| compound | case | functional | remark | most stable defect charge state with the Fermi energy at the amorphous In$_{2}$O$_{3}$ valence-band edge [e] |
|---|---|---|---|---|
| an O vacancy with added S near the interface of amorphous HfO2 on amorphous In2O3 | 1.0 Å into the amorphous HfO2 from interface 1 | HISS | one site in one model; shallow levels aren't counted; includes a wider rearrangement of the stack; a more oxidized form may be more stable; a charge that is stable in HSE06 wasn't tried in r2SCAN; its depth differs with its charge | 6 |